- Ti6GaSb (P-6m2), P = 5 GPa: r2SCAN+rVV10 density of states within about 0.2 eV of the Fermi level 0.905 states/eV per atom